At the DFT-PBEsol level, SnAuCe (P63mc) shows a degree of spin polarisation around E_F of 92.89 % and a largest on-site spin moment of 0.859 μ_B.
At the optB86b-vdW level, ReSnTe4 (P-6m2) (at 3 GPa) shows a degree of spin polarisation around E_F of 1.17 % and a largest on-site spin moment of 0.145 μ_B.
At the DFT-PBEsol level, a freestanding sheet of FeOCl (ferric oxychloride) (remark: not the ground state) shows a degree of spin polarisation around E_F of -45.46 %.
According to DFT-PBE, RuHfSr3O7 (I4mm) (+1.6% biaxial strain in the (001) plane) has a degree of spin polarisation around E_F of -53.81 %, a largest on-site spin moment of 1.513 μ_B and an average in-plane stress (tensile positive) of 4.044 GPa.
At the DFT-PBE level, magnetite (ferrosoferric oxide) (Fd-3m) (-1.6% biaxial strain in the (001) plane) (remark: doubtful: the average over energy may be far from the value at the Fermi level itself, and can even change the other way) shows a degree of spin polarisation around E_F of -66.73 %.
According to LDA (VWN), WReS3Se (P3m1) (remark: doubtful) has a degree of spin polarisation around E_F of -10.00 %.
At the PBE+D3(BJ) level, V2Hf3Te10 (P-3m1) shows a degree of spin polarisation around E_F of 44.82 % and a largest on-site spin moment of 1.341 μ_B.
At the DFT-PBE level, Ni2ZnO4 (Fd-3m) (+2.4% biaxial strain in the (111) plane) (remark: doubtful: the average over energy may be far from the value at the Fermi level itself, and can even change the other way) shows a degree of spin polarisation around E_F of 87.07 %.